First-principles data

Cr₂FeS₄ (C2/m), 6 GPa
functional: r2SCAN+rVV10
average DOS within approximately ±0.2 eV of the Fermi level: 0.522 states/eV per atom